{"compound": "an adlayer of BH on Rh(100)", "system": "1.16 nm² cell", "method": "rev-vdW-DF2", "surface work function at 0.9 adsorbates/nm² [eV]": 5.39, "average net Bader charge on each adsorbate at 0.9 nm^-2 [e]": 0.11, "surface work function at 2.6 adsorbates/nm² [eV]": 5.41, "average net Bader charge on each adsorbate at 2.6 nm^-2 [e]": 0.12, "surface work function at 5.2 adsorbates/nm² [eV]": 5.42, "average net Bader charge on each adsorbate at 5.2 nm^-2 [e]": 0.11}
{"compound": "AuAl2", "space_group": "#225", "system": "Ar_i defect, preferred site, Ar(g) reference state", "method": "PBEsol on rescaled r2SCAN geometries", "remark": "not checked against measurements", "solution energy E_sol excluding zero-point energy [eV]": 5.74, "solution energy with zero-point vibrational energy (ZPVE) evaluated at the r2SCAN level [eV]": 5.78}
{"compound": "the aqueous cleavage of the Si-O bond of Si(OH)3-OTi(OH)3 (a cluster model of a silicate of Ti) by OH⁻", "system": "3 further explicit waters, etchant at 1 mol/L, associative path", "method": "ωB97M-V/SMD//B3LYP-D4", "remark": "this method missed its lab check; includes the metal's uptake of water; the metal may hold too few waters; forms with a further bridge, which can be much lower, were left out", "free energy of TS1 (Si–O formation with H transfer) relative to the isolated reactants at 25 °C [kJ/mol]": 3.8}
{"compound": "F-terminated Si(100)-(2×1) (one F per dimer atom)", "system": "C atom (in CO2; bonded to 2 O, and to Si of the surface) of reacted CO2 (inserted into a surface Si-Si bond), adsorbed at an areal density of 0.85/nm²", "method": "r2SCAN ΔSCF on r2SCAN+rVV10 geometries", "remark": "other products may be lower; less sure, as electrons probably drifted into a level that the hole pulls down", "C 1s binding energy (referenced to the vacuum level of the adsorbate-free surface, calibrated to one measured line) [eV]": 293.65}
{"compound": "Ta2Si", "space_group": "#140", "system": "free-standing [100] NW (diameter 0.83 nm), 21 atoms per unit cell, composition Ta14Si7", "method": "DFT (r2SCAN)", "remark": "magnetic here, unlike the bulk, perhaps spuriously; functionals differ widely on its moments; another spin state competes; another spin state is nearly tied, and may conduct very differently", "DOS at E_F [states/(eV atom)]": 0.368}
{"compound": "the reactant complex of the gas-phase ligand exchange InCl3 + BBr3 → InBrCl2 + BBr2Cl", "system": "singlet", "method": "ωB97X-D3(BJ)", "scissile In–Cl bond distance [Å]": 2.30, "In-Cl MBO (bond broken on reaction)": 1.00, "scissile B–Br bond distance [Å]": 1.93, "B-Br MBO (bond broken on reaction)": 1.19, "d(In–Br) for the bond formed by the reaction [Å]": 2.82, "In-Br Mayer bond order (bond formed by the reaction)": 0.29}
{"compound": "3C-SiC (F-43m) with Tl on 3.12% of the C sites (1.5×10²¹ cm⁻³)", "system": "periodic array of neutral dopants, at the undoped r2SCAN lattice, no spin-orbit coupling", "method": "DFT (r2SCAN)", "remark": "not checked against measurements", "ΔE_VBM (doped − undoped, lowest sublevel, maj. spin) [eV]": -0.291, "spectral weight of the lowest majority-spin VBM-derived level [%]": 80, "energy shift on doping of the second-lowest component of the split valence band maximum in the majority-spin channel [eV]": 1.637, "majority-spin spectral weight of the second-lowest VBM sublevel [%]": 15}
{"compound": "0°-aligned CdCl2-on-ZrSe2 heterobilayer with AbC-BcA stacking order", "system": "stacking written from the bottom layer up, anion sites capitalized, lattice mismatch fully accommodated by strain", "method": "optB86b-vdW", "remark": "not checked against measurements", "E_v vs. top-surface vacuum level [eV]": -5.716, "conduction band minimum relative to the top vacuum level [eV]": -5.257}